- tetragonal YC2 (space group I4/mmm), Ba substituting for Y, 1 in 8: MACE-MPA-0 (machine-learned potential) substitution energy E$_{sub}$ 2.3 eV
- titanium niobium vanadium oxide Ti$_2$NbVO$_8$ (space group No. 71), zirconium replacing titanium, site fraction 1/8: HSE (remark: doubtful: it includes the strain energy of another functional's geometry) substitution energy E$_{sub}$ -0.8 eV
- Zr3Pt5 (space group P4/mmm), Sc substituting for Zr (14-fold site), 1 in 12: GGA-PBEsol (remark: doubtful) substitution energy E$_{sub}$ -0.1 eV
- Hf-Cu-Zn compound HfCu$_4$Zn$_4$ (space group No. 139), gallium replacing zinc, site fraction 1/12: HSE substitution energy E$_{sub}$ -0.2 eV
- Mo-Cu-Al compound MoCuAl$_4$ (space group No. 123), iron replacing copper, site fraction 1/4: r²SCAN substitution energy E$_{sub}$ 1.0 eV
- Hf-Ru compound Hf$_5$Ru$_3$ (space group No. 123), gold replacing ruthenium (site 1 of 2), site fraction 1/12: GGA-PBEsol substitution energy E$_{sub}$ 0.5 eV
- Cr-Ru-Ir compound CrRuIr$_6$ (space group No. 123), nickel replacing ruthenium, site fraction 1/4: SevenNet-l3i5 (machine-learned potential) substitution energy E$_{sub}$ 0.2 eV
- Ti4Co7Ge6 (space group Im-3m), Ta substituting for Ti, 1 in 8: r²SCAN (remark: doubtful: it includes the strain energy of another functional's geometry) substitution energy E$_{sub}$ 1.0 eV
- titanium tantalum carbide TiTaC (space group No. 160), tin replacing tantalum (site 1 of 2), site fraction 1/8: AM05 (remark: doubtful: it includes the strain energy of another functional's geometry) substitution energy E$_{sub}$ 2.7 eV
- Y-Sn compound Y$_5$Sn$_3$ (space group No. 193), antimony replacing tin, site fraction 1/12: DFT-LDA (remark: doubtful: it includes the strain energy of another functional's geometry) substitution energy E$_{sub}$ -0.7 eV
- Al$_3$Ga$_5$N$_5$P$_3$ (space group No. 156), silicon replacing gallium (site 4 of 5), site fraction 1/15: r²SCAN substitution energy E$_{sub}$ 0.3 eV
- Hg2SnSiAs4 (space group I-4), Li substituting for Hg (site 2 of 2), 1 in 8: PET-OMAD-S (machine-learned potential) substitution energy E$_{sub}$ -1.0 eV